{"formula": "amorphous SiO₂ with 4.1 OH/nm²", "case": "tetrakis(dimethylamido)hafnium adsorbed on a full inhibitor layer of dichlorodimethylsilane (bound by SiMe2Cl2 + H* → SiC2H6Cl* + HCl; 2.8 per nm²), A = 1.45 nm² per cell", "xc": "r²SCAN+rVV10", "remark": "not checked against measurements; one patch of a glass that a learned potential made; the slab has a lower form", "adsorption energy of the intact molecule, negative when bound [eV]": -0.67}
{"formula": "amorphous Si3N4 with 4.3 NH2 and 4.3 NH per nm²", "case": "bis(ethylcyclopentadienyl)ruthenium adsorbed on a full inhibitor layer of pivalic acid (bound by tBuCOOH + NH2* → C5H9O2* + NH3; 3.4 per nm²), 1.16 nm² cell", "xc": "r²SCAN+rVV10", "remark": "not checked against measurements; one patch of a glass that a learned potential made; the slab has a lower form", "adsorption energy of the intact molecule, negative when bound [eV]": -0.64}